formula & space group & theory & result \\
\hline
Sc2Al & P63/mmc & r²SCAN & pressure derivative of the highest mode frequency 5.7 cm-1/GPa; mode Grüneisen parameter of the highest-frequency phonon 1.35; smallest Gruneisen parameter of phonon modes at 50 cm-1 and above -0.2; volumetric elastic modulus 73 GPa \\
WSeS & #187 & r2SCAN+rVV10 and r2SCAN & electron Fröhlich parameter α_e 0.011; E_b (electron polaron) 0.35 meV; electron polaron effective mass 0.44 m_e; hole–LO-phonon Fröhlich coupling α_h 0.011; E_b (hole polaron) 0.37 meV; m_pol (holes) 0.73 m_e \\